Calculated properties

When a single interstitial Zn atom in a-W36Si14N50 (geometry-optimized from the largest cavities, site average) is calculated with PBEsol on r2SCAN geometries (remark: the same calculation in r2SCAN missed its lab check; a learned potential made the glass; some hops end in hardly any well; single hops understate the barrier to diffusion), the minimum single-hop barrier is 1.14 eV and the saddle-point energy of the lowest-barrier hop relative to bulk Zn is 1.36 eV.
We ran PBEsol on r2SCAN geometries on an extra Pd atom in amorphous Ta39Al14N47 (relaxed from the largest voids, mean over sites) (remark: the same calculation in r2SCAN missed its lab check; a learned potential made the glass; other atoms move most in some hops; single hops understate the barrier to diffusion) and found that its minimum single-hop barrier is 1.00 eV and its saddle-point energy of the lowest-barrier hop relative to bulk Pd is 1.77 eV.